Calculated properties

Crystal & Method & Result \\
\hline
interstitial Ti inside the layer in free-standing monolayer 2H-MoS2 & r²SCAN+rVV10 & most stable charge state for E_F at midgap 0.00 e \\
a vacancy of N in free-standing monolayer h-BN & HSE06 & most stable charge state for E_F at midgap 0.00 e; stable charge state, max. 1 e; lowest accessible stable charge state q -1 e \\
Au on Mo's site in free-standing monolayer 2H-MoTe2 & rev-vdW-DF2 & most stable charge state for E_F at midgap 0.00 e \\
Nb on W's site in free-standing monolayer WSe2 (2H) under 2% biaxial compression & rev-vdW-DF2 & most stable charge state for E_F at midgap -1 e \\
an adatom of Te on free-standing monolayer 2H-WS2 & rev-vdW-DF2 & most stable charge state for E_F at midgap 0.00 e \\